Q: What does PBE give for the ilmenite zinc metastannate(0001) surface (14.3-Å-thick slab)?
A: The ionization energy is 6.9 eV.

Task: estimate the RPBE result for the aluminum nitride(110) surface [F-43m, no. 216] (10.8-Å-thick slab).
Answer: ionization energy 5.5 eV
When AlN (P63mc) is measured, the ionisation energy is 9.5 eV (air-exposed epitaxial film, unchanged after sputter and anneal, synchrotron ARUPS).

Q: What does PBEsol give for the (010) surface of CuBiS2 [Pnma] (7.8 Å film)?
A: The ionization energy is 4.9 eV.

Q: What does LDA give for a two-dimensional (2D) nanosheet of ordered Mg0.5Zn0.5Br2 [C2/m, no. 12] (1L)?
A: The ionization energy is 7.4 eV.